## lanthanum yttrium oxide (Imma, orthorhombic)
r2SCAN results
average ion-clamped dielectric constant: 4.25

## Rb1 S2 Sb1 (P-1, triclinic), positive charge carriers (holes)
r2SCAN with spin–orbit coupling results
thermopower at room temperature for a doping level of 1e+18 cm⁻³: 705 μV K⁻¹
thermopower at room temperature for a doping level of 1e+19 cm⁻³: 507 μV K⁻¹
thermopower at room temperature for a doping level of 1e+20 cm⁻³: 310 μV K⁻¹
thermopower at room temperature for a doping level of 1e+21 cm⁻³: 118 μV K⁻¹

## Gd3 N1 O1 Se2 (C2/m, monoclinic), at 600 K
r2SCAN results
phonon thermal conductivity along the a axis: 1.6 W m⁻¹ K⁻¹
lattice thermal conductivity along [010]: 2.7 W m⁻¹ K⁻¹
c-axis lattice thermal conductivity: 1.5 W m⁻¹ K⁻¹

## As1 Be1 P1 Si1 (Cc, monoclinic)
r2SCAN results
elastic stiffness C11: 192 GPa
elastic stiffness C12: 24.4 GPa
elastic stiffness C13: 57.2 GPa
elastic stiffness C22: 192 GPa
elastic stiffness C23: 57.3 GPa
elastic stiffness C33: 164 GPa

## SiPN3 (Cc)
r2SCAN results
specific heat c_v at 298 K: 0.652 J g⁻¹ K⁻¹

## MgCoCr4O8 (I-4m2), at 600 K
r2SCAN+U results
phonon frequency below which 50% of the heat is carried: 85 1/cm
phonon frequency below which 90% of the heat is carried: 176 1/cm

## Au1 Ge2 Pt1 Sc2 (P3m1, trigonal)
PBEsol with spin–orbit coupling results
critical temperature for superconductivity with Coulomb parameter μ* = 0.10: 0.00 K
critical temperature for superconductivity with Coulomb parameter μ* = 0.16: 0.00 K

## Hf2 Ni4 Sb4 Zr1 (I-42m, tetragonal), at 300 K
r2SCAN results
lattice thermal conductivity (k_L): 8.4 W m⁻¹ K⁻¹
κ_L (isotopically pure): 8.5 W m⁻¹ K⁻¹
phonon thermal conductivity for a grain size of 100 nm: 4.5 W m⁻¹ K⁻¹
lattice heat diffusivity: 4.3 mm²/s
C_V: 1.96 MJ/(m³ K)
specific-heat-weighted anharmonic phonon linewidth in percent of frequency: 0.74

## Cs1 O8 P2 Sb1 (P-3, trigonal), at 300 K
r2SCAN results
phonon thermal conductivity along the a axis: 3.0 W m⁻¹ K⁻¹
lattice thermal conductivity along [010]: 3.0 W m⁻¹ K⁻¹
c-axis lattice thermal conductivity: 0.98 W m⁻¹ K⁻¹

## LaMnO4 (P21/c)
r2SCAN+U results
√⟨u_a²⟩ of La at 298 K: 0.080 Å
r.m.s. amplitude of vibration of lanthanum parallel to the b axis at 298 K: 0.078 Å
rms vibrational amplitude of lanthanum in the c direction at 298 K: 0.079 Å
√⟨u_a²⟩ of Mn at 298 K: 0.069 Å
r.m.s. amplitude of vibration of manganese parallel to the b axis at 298 K: 0.076 Å
rms vibrational amplitude of manganese in the c direction at 298 K: 0.077 Å

## Lu6UO12 (R-3)
r2SCAN results
Fröhlich coupling constant α for electrons: 11.5
Fröhlich α (holes): 4.93
h⁺ polaron binding energy: 336 meV
average ħω_LO: 63 meV

## Ag2 Hg1 S2 Sn1 Te2 (Fmm2, orthorhombic), positive charge carriers (holes)
r2SCAN with spin–orbit coupling results
remark: The undoped crystal's own electrons and holes change the coefficient by 10 μV/K or more up to 10¹⁹ per cm³ at 300 K, up to 10²⁰ at 600 K and up to 10²⁰ at 900 K, and the second set's often at heavier doping and lower temperature too. Those values, of which some even have their sign reversed, hang on the overlap, and on giving electrons and holes the same relaxation time. r2SCAN can close a real gap. HSE06 gives these bands a gap of 0.29 eV
thermopower at 900 K for a doping level of 1e+18 cm⁻³: -20 μV K⁻¹
thermopower at 900 K for a doping level of 1e+19 cm⁻³: -2 μV K⁻¹
thermopower at 900 K for a doping level of 1e+20 cm⁻³: 138 μV K⁻¹
thermopower at 900 K for a doping level of 1e+21 cm⁻³: 118 μV K⁻¹

## Ca2 Mn1 Nb2 O8 (C2/c, monoclinic)
r2SCAN+U and HSE06 results
static dielectric constant: 18

## HgZnTe2 (Cm)
r2SCAN+rVV10 results
cell volume per atom: 31 Å^3/atom

## C3 O9 Rb2 Sr2 (I213, cubic)
r2SCAN results
E_above_hull: 1 meV atom⁻¹
atomization energy per atom: 5.59 eV per atom
theoretical density: 3.67 g/cc

## Ho2 Mg1 Se4 (Fd-3m, cubic), at 600 K
r2SCAN+rVV10 results
phonon frequency below which 50% of the heat is carried: 28 1/cm
phonon frequency below which 90% of the heat is carried: 77 1/cm